Computed values

At the r²SCAN level, an iron–beryllium defect pair (Fe_Ga–Be_i) in hexagonal gallium mononitride (charge 0, Cs symmetry, local vibrational mode: the 3rd highest of 4 found about its light atoms, in a phonon gap) shows a fractional contribution to the kinetic energy of the mode from one nitrogen atom located 1.62 Å from the defect beryllium of 0.23, a fractional contribution to the kinetic energy of the mode from one nitrogen atom located 1.60 Å from the defect beryllium of 0.23, a fractional contribution of the defect's beryllium atom to the kinetic energy of the mode of 0.20, a fraction of the mode's kinetic energy on a Ga atom 2.61 Å from the defect's Be atom of 0.04 and a vibration angle of the defect's Be atom with respect to the c-axis of 37 deg.